Simulation summary

crystal	space group	case	functional	remark	formation energy [eV]
InGa3Al2N6	P3m1	neutral H interstitial, 36-atom cell, from the pure elements	PET-MAD-S 1.6+D3(BJ) (machine-learned potential)	-	0.6
TiWTa<sub>4</sub>Al<sub>18</sub>	No. 65	neutral V<sub>Ta</sub> center (site 2 of 2), 48-atom supercell, referenced to the pure elements	r2SCAN	doubtful: it includes the strain energy of another functional's geometry	1.9
graphite (carbon)	No. 194	neutral C<sub>i</sub> center, 48-atom supercell, referenced to the pure elements	r2SCAN+rVV10	doubtful: it includes the strain energy of another functional's geometry	7.3
GeSi3C3Sn	P3m1	neutral Si-on-C antisite (site 3 of 3), 32-atom cell, from the pure elements	PET-OMAD-S (machine-learned potential)	-	1.6
WTaS<sub>3</sub>Se	No. 156	neutral Se<sub>Ta</sub> center, 24-atom supercell, referenced to the pure elements	PBE+D3(BJ)	-	4.9
BC8 germanium	-	neutral Ar<sub>i</sub> center, 32-atom supercell, referenced to the pure elements	PET-OMat-S (machine-learned potential)	-	3.5
SrLaCuO<sub>4</sub>	No. 107	neutral V<sub>O</sub> center (next to 1 Cu and 1 La), 35-atom supercell, referenced to the pure elements	PBE	doubtful: it includes the strain energy of another functional's geometry	2.5
ZrTaAlC	No. 164	neutral V<sub>Al</sub> center, 32-atom supercell, referenced to the pure elements	PBEsol	doubtful: it includes the strain energy of another functional's geometry	3.2
HfTaAlC	No. 164	neutral V<sub>Hf</sub> center, 32-atom supercell, referenced to the pure elements	PBE	-	5.5
In<sub>2</sub>SeS	No. 160	neutral V<sub>In</sub> center (next to 1 In and 3 Se), 28-atom supercell, referenced to the pure elements	PBE+D3(BJ)	-	2.6
Pb2SeTe	R-3m	neutral Se vacancy, 32-atom cell, from the pure elements	PET-OMat-S (machine-learned potential)	-	2.1
spinel zinc indate	No. 227	neutral F<sub>i</sub> center, 28-atom supercell, referenced to the pure elements	SevenNet-l3i5 (machine-learned potential)	-	0.2